Calculated properties

[HSE] Nb4GeC2Sb in No. 187, (11-20) surface plane, 6.5-Å-thick slab (remark: doubtful: it includes the strain energy of another functional's geometry): γ_surf = 2.20 J/m2
[HSE] sodium gallium oxide NaGaO2 in No. 33, (010) surface plane, 10.8-Å-thick slab: γ_surf = 1.16 J/m2
[GGA-PBEsol] MgHf2In3 in P4/mmm, (110) surface, 8.8 Å film: γ_surf = 1.19 J/m2
[EAM (force field)] MgPd2Ag6 in C2/m, (001) surface, 6.0 Å film: γ_surf = 1.26 J/m2
[GGA-PBEsol] hafnium zinc oxide Hf3ZnO in No. 63, (110) surface plane, 9.6-Å-thick slab: γ_surf = 2.12 J/m2
[r²SCAN] magnesium cadmium sulfide Mg2CdS3 in No. 43, (010) surface plane, 12.1-Å-thick slab: γ_surf = 0.58 J/m2
[PET-OMAD-S (machine-learned potential)] barium tantalum arsenide Ba2TaAs3 in No. 63, (100) surface plane, 19.2-Å-thick slab: γ_surf = 0.55 J/m2
[r²SCAN] Zr2AlSi2 in C2/c, (010) surface, 5.2 Å film: γ_surf = 1.76 J/m2
[PET-OMat-S (machine-learned potential)] AuAsTe in No. 12, (001) surface plane, 13.1-Å-thick slab: γ_surf = 0.04 J/m2
[rev-vdW-DF2] β-Nb2C in No. 162, (11-20) surface plane, 10.8-Å-thick slab (remark: doubtful: it includes the strain energy of another functional's geometry): γ_surf = 3.52 J/m2
[GGA-PBEsol] TiSiO4 in No. 65, (010) surface plane, 9.4-Å-thick slab: γ_surf = 1.28 J/m2
[SevenNet-l3i5+D3(BJ) (machine-learned potential)] intermetallic LiNbFeSn in No. 216, (110) surface plane, 4.3-Å-thick slab: γ_surf = 1.63 J/m2
[rVV10] NbCr in Pm-3m, (110) surface, 8.7 Å film: γ_surf = 2.78 J/m2
[r²SCAN] Pd7AlGe2 in I4/mmm, (100) surface, 8.0 Å film: γ_surf = 1.36 J/m2
[PET-MAD-S 1.6 (machine-learned potential)] intermetallic CaLa4Ag5 in No. 123, (110) surface plane, 5.2-Å-thick slab: γ_surf = 0.74 J/m2
[GGA-PBEsol] intermetallic HfRuCoAl in No. 216, (110) surface plane, 8.6-Å-thick slab: γ_surf = 2.48 J/m2
[GGA-PBEsol] intermetallic CoPt3Ni2 in No. 65, (010) surface plane, 17.0-Å-thick slab: γ_surf = 2.54 J/m2
[MACE-MPA-0 (machine-learned potential)] intermetallic Ni2CuAl4 in No. 166, (11-20) surface plane, 10.1-Å-thick slab: γ_surf = 1.43 J/m2
[GGA-PBEsol] CdO in Pm-3n, (110) surface, 8.8 Å film: γ_surf = 0.52 J/m2 [experiment: CdO (Fm-3m): mean surface energy = 0.5 J/m² (rough surface enthalpy from heat of dissolution of powder, heat of solution calorimetry)]
[LDA] sodium lutetium selenide NaLuSe2 in No. 166, (11-20) surface plane, 10.0-Å-thick slab (remark: doubtful: it includes the strain energy of another functional's geometry): γ_surf = 0.88 J/m2
[PET-MAD-S 1.6 (machine-learned potential)] intermetallic CaLa4Zn5 in No. 123, (110) surface plane, 7.8-Å-thick slab: γ_surf = 0.82 J/m2
[PET-OMat-S (machine-learned potential)] YBiV2O8 in I-4m2, (100) surface, 7.2 Å film: γ_surf = 0.39 J/m2
[PET-OMat-S (machine-learned potential)] Ti3Rh2Pt2 in C2/m, (001) surface, 18.8 Å film: γ_surf = 1.84 J/m2
[vdW-DF3-opt2] intermetallic V4Pt5Au in No. 123, (110) surface plane, 7.6-Å-thick slab (remark: doubtful: it includes the strain energy of another functional's geometry): γ_surf = 2.68 J/m2
[vdW-DF-cx] CdZnO2 in Pna21, (100) surface, 5.9 Å film (remark: doubtful: it includes the strain energy of another functional's geometry): γ_surf = 1.10 J/m2
[GGA-PBEsol] intermetallic Ru2CuAl3 in No. 65, (010) surface plane, 6.2-Å-thick slab: γ_surf = 2.24 J/m2
[GGA-PBEsol] intermetallic ScNi5Al4 in No. 123, (110) surface plane, 4.1-Å-thick slab: γ_surf = 1.68 J/m2
[HISS] intermetallic Nb2W2Mo in No. 42, (110) surface plane, 5.2-Å-thick slab (remark: doubtful: it includes the strain energy of another functional's geometry): γ_surf = 3.46 J/m2
[PET-OMat-S (machine-learned potential)] Nb4N5 in I4/m, (110) surface, 4.8 Å film: γ_surf = 1.93 J/m2
[HSEsol+SOC] MgHfZn in P4/nmm, (100) surface, 6.4 Å film (remark: doubtful: it includes the strain energy of another functional's geometry): γ_surf = 1.56 J/m2
[GAM] HfCoSi2 in Cmcm, (001) surface, 13.6 Å film (remark: doubtful: it includes the strain energy of another functional's geometry): γ_surf = 1.96 J/m2
[HSEsol] intermetallic Mn3Ni2 in No. 123, (110) surface plane, 7.8-Å-thick slab (remark: doubtful: it includes the strain energy of another functional's geometry): γ_surf = 1.88 J/m2